First-principles data

Q: What does r2SCAN+rVV10 give for Sn4SiTe5 in P1?
A: The calculated band gap is 0.23 eV.